First-principles data

HSE06+D3(BJ) run on NaAs4N3O6 [P6/mmm, no. 191] finished: electron effective mass m* = 0.40 m_0